Calculated properties

| formula | space group | case | theory | remark | DMFT plasma frequency from the optical conductivity below 0.5 eV [eV] |
|---|---|---|---|---|---|
| Bi2NiO6 | P42/mnm | - | r²SCAN+DMFT at 600 K with no U on the anions, paramagnetic, from the conductivity under 0.5 eV | as a metal, which may be false | 1.54 |
| W2MnB2 | P4/mbm | - | r²SCAN+DMFT at 600 K with a fixed double counting, paramagnetic, from the conductivity under 0.5 eV | - | 4.79 |
| face-centered cubic Co | - | double counting: fixed, bands: r2scan, kelvin: 600, wavelength: 5000 | r²SCAN+DMFT at 600 K with a fixed double counting, paramagnetic, from the conductivity under 0.5 eV | - | 6.96 |
| cubic ZnMn$_{2}$Te$_{4}$ | Fd$\bar{3}$m | - | r²SCAN+DMFT at 600 K with no U on the anions and a fixed double counting, paramagnetic, from the conductivity under 0.5 eV | - | 2.87 |